Q: What does r2SCAN+rVV10 give for K<sub>2</sub>NiSe<sub>2</sub> (space group Immm)?
A: The electron effective mass along a is 0.44 m₀, the electron effective mass along b is 0.64 m₀ and the effective electron mass in the c direction is 24 m₀.

Task: estimate the r2SCAN+rVV10 result for Fr<sub>2</sub>PaCl<sub>6</sub> (space group P-3m1).
Answer: m<sub>e</sub>* in the ab plane 7.6 m₀

Task: estimate the r2SCAN+rVV10 result for GaPTeS<sub>3</sub> (space group P1).
Answer: electron effective mass along a direction 14° from [111] 0.51 m₀, effective mass m<sub>n</sub>* for electrons 18° away from the a axis 0.77 m₀ and electron effective mass along a direction 11° from [1−11] 1.3 m₀

Task: estimate the r2SCAN+rVV10 result for Ba<sub>3</sub>Al<sub>2</sub>Bi<sub>4</sub> (space group C2/c).
Answer: effective electron mass in the c direction 0.28 m₀, electron effective mass along b 0.35 m₀ and electron effective mass perpendicular to the bc plane 2.5 m₀

Task: estimate the r2SCAN+rVV10 result for C<sub>24</sub>H<sub>12</sub>Cl<sub>4</sub>O<sub>8</sub>S<sub>8</sub> (space group C2/m).
Answer: effective mass m<sub>n</sub>* for electrons 6° away from the a axis 1.4 m₀, electron effective mass along b 1.6 m₀ and effective mass of electrons at an angle of 6° to the normal of the ab plane 7.1 m₀

Task: estimate the r2SCAN result for lanthanum fluorosulfide (space group P6<sub>3</sub>/mmc).
Answer: m<sub>e</sub>* in the ab plane 1.3 m₀ and effective electron mass in the c direction 2.0 m₀

Task: estimate the r2SCAN+rVV10 result for C12H11N3OS (space group P-1).
Answer: effective mass m<sub>n</sub>* for electrons 14° away from the a axis 1.2 m₀, m<sub>e</sub>* (19° from [001]) 2.5 m₀ and effective mass of electrons (4° from the normal to the a–c plane) 17 m₀

Task: estimate the r2SCAN+rVV10 result for TcCl2F2 (space group Immm).
Answer: electron effective mass along a 3.9 m₀ and electron effective mass along b 17 m₀

Q: What does r2SCAN+rVV10 give for Rb<sub>3</sub>Mg<sub>2</sub>CdCl<sub>9</sub> (space group P-3m1)?
A: The m<sub>e</sub>* in the ab plane is 0.38 m₀ and the effective electron mass in the c direction is 0.44 m₀.

Q: What does r2SCAN+rVV10 give for CuBrCl<sub>4</sub> (space group C2/c)?
A: The effective mass m<sub>n</sub>* for electrons 4° away from the a axis is 3.6 m₀ and the effective mass of electrons at an angle of 4° to the normal of the ab plane is 22 m₀.

Task: estimate the r2SCAN result for CaSc<sub>2</sub>HfO<sub>6</sub> (space group R3).
Answer: m<sub>e</sub>* in the ab plane 3.3 m₀ and effective electron mass in the c direction 7.1 m₀

Task: estimate the r2SCAN+rVV10 result for CaYbInSe4 (space group Pnma).
Answer: electron effective mass along a 6.7 m₀, electron effective mass along b 10 m₀ and effective electron mass in the c direction 17 m₀

Q: What does r2SCAN+rVV10 give for PbHfCl6 (space group P-31c)?
A: The m<sub>e</sub>* in the ab plane is 9.8 m₀ and the effective electron mass in the c direction is 16 m₀.

Q: What does r2SCAN give for Ba<sub>2</sub>CuMoO<sub>6</sub> (space group C2/m)?
A: The electron effective mass along b is 5.1 m₀.

Task: estimate the r2SCAN result for YGe2TaO8 (space group I-4m2).
Answer: m<sub>e</sub>* in the ab plane 1.8 m₀ and effective electron mass in the c direction 3.4 m₀

Task: estimate the r2SCAN result for Ca<sub>6</sub>GaN<sub>5</sub> (space group P6<sub>3</sub>/mcm).
Answer: m<sub>e</sub>* in the ab plane 0.44 m₀ and effective electron mass in the c direction 0.34 m₀

Task: estimate the r2SCAN+U+rVV10 result for FePdCl<sub>6</sub> (space group C2/c).
Answer: electron effective mass along b 6.6 m₀ and conduction-band effective mass 2° off the bc-plane normal 27 m₀

Q: What does r2SCAN+rVV10 give for C12H11Cl2HgNO3 (space group P-1)?
A: The electron effective mass along a is 2.1 m₀.

Task: estimate the r2SCAN+rVV10 result for HgSnSe (space group R3m).
Answer: m<sub>e</sub>* in the ab plane 0.50 m₀ and effective electron mass in the c direction 0.47 m₀

Q: What does r2SCAN give for Ca<sub>2</sub>Ge(PO<sub>4</sub>)<sub>2</sub>·2H<sub>2</sub>O (space group P-1)?
A: The effective mass m<sub>n</sub>* for electrons 4° away from the a axis is 1.0 m₀, the electron effective mass along a direction 12° from [111] is 2.2 m₀ and the electron effective mass along a direction 8° from [01−1] is 7.2 m₀.

Q: What does r2SCAN give for CuScS<sub>2</sub> (space group Pnma)?
A: The electron effective mass along b is 0.48 m₀, the effective electron mass in the c direction is 2.0 m₀ and the electron effective mass along a is 4.5 m₀.

Q: What does r2SCAN give for KCu(CO<sub>3</sub>)F (space group Pmc2<sub>1</sub>)?
A: The electron effective mass along a is 2.6 m₀, the electron effective mass along b is 13 m₀ and the effective electron mass in the c direction is 25 m₀.

Task: estimate the r2SCAN+rVV10 result for BaLaAs<sub>2</sub>Se<sub>6</sub> (space group P2<sub>1</sub>/c).
Answer: conduction-band effective mass 3° off the bc-plane normal 0.32 m₀, m<sub>e</sub>* (3° from [001]) 1.8 m₀ and electron effective mass along b 4.8 m₀

Q: What does r2SCAN give for cesium fluorochromate (space group Cc)?
A: The conduction-band effective mass 2° off the bc-plane normal is 11 m₀, the m<sub>e</sub>* (2° from [001]) is 12 m₀ and the electron effective mass along b is 26 m₀.

Task: estimate the r2SCAN+rVV10 result for BiAsSe3 (space group R3m).
Answer: m<sub>e</sub>* in the ab plane 0.19 m₀ and effective electron mass in the c direction 0.52 m₀

Task: estimate the r2SCAN result for CsScMo2O8 (space group P-3m1).
Answer: m<sub>e</sub>* in the ab plane 1.0 m₀ and effective electron mass in the c direction 4.5 m₀

Q: What does r2SCAN+rVV10 give for Ra2Te3 (space group P-1)?
A: The electron effective mass along a direction 3° from [11−1] is 0.10 m₀, the electron effective mass along a direction 16° from [111] is 1.1 m₀ and the electron effective mass along [1−10] is 6.6 m₀.

Q: What does r2SCAN give for RbCuHF6 (space group P1)?
A: The electron effective mass along a direction 2° from [1−10] is 30 m₀.

Q: What does r2SCAN+rVV10 give for C<sub>3</sub>H<sub>3</sub>CuN<sub>2</sub> (space group P2<sub>1</sub>/c)?
A: The effective electron mass in the c direction is 0.72 m₀, the electron effective mass along b is 1.1 m₀ and the electron effective mass perpendicular to the bc plane is 28 m₀.

Q: What does r2SCAN+rVV10 give for C<sub>9</sub>H<sub>8</sub>O<sub>4</sub> (space group P-1)?
A: The electron effective mass along a direction 2° from [110] is 4.6 m₀ and the electron effective mass along a direction 9° from [1−10] is 9.3 m₀.

Task: estimate the r2SCAN result for Li<sub>2</sub>IrCuH<sub>6</sub> (space group P-3m1).
Answer: m<sub>e</sub>* in the ab plane 0.54 m₀ and effective electron mass in the c direction 0.55 m₀

Task: estimate the r2SCAN+rVV10 result for ordered Cs<sub>0.6</sub>Na<sub>0.4</sub>I<sub>0.6</sub>Br<sub>0.4</sub> (space group I4/mmm).
Answer: m<sub>e</sub>* in the ab plane 0.37 m₀ and effective electron mass in the c direction 0.34 m₀